compound  symmetry  method  remark  d_avg (Te site to first-shell neighbours) [angstrom]
BaTe₃  C2/m, no. 12  r2SCAN meta-GGA  -  2.997
Pb₃Zn₂Te₅  C2/m, no. 12  DFT (PBEsol)  -  2.903
ordered Bi₂AsTe₀.₅Se₁.₅  Cm, no. 8  r2SCAN meta-GGA  -  2.891
Cs₂CaCd₂Te₄  C2/m, no. 12  r2SCAN meta-GGA  -  2.882
ordered Hf₀.₅Ti₀.₅Te₂  Imm2, no. 44  r2SCAN meta-GGA  doubtful: the result may have an error that comes from the set-up or the analysis  2.810
Ba2Bi2O2Te3  C2/m  r2SCAN meta-GGA  -  3.400
BiPTe₂I₂  Pm, no. 6  r2SCAN+D3(BJ)  -  2.754
Pb₂Sn₂HgTe₅  Cm, no. 8  r2SCAN meta-GGA  -  3.195
NaHTe  C2, no. 5  DFT (PBEsol)  -  1.693
SbTe₂  C2/m, no. 12  r2SCAN+D3(BJ)  -  2.938